Computed values

amorphous InGaZnO4 (cooled at 270 K/ps), 96 O atoms, defect-free, quenched sample 8 by LAK on r2SCAN geometries (remark: such values missed their lab check; a learned potential made the glass) -> mean size of the quadrupole coupling C_Q of ¹⁷O (over all) 3.55 MHz, mean size of the quadrupole coupling C_Q of ¹⁷O (over the 53 bonded to 3 metals) 4.30 MHz, mean size of the quadrupole coupling C_Q of ¹⁷O (over the 42 bonded to 4 metals) 2.60 MHz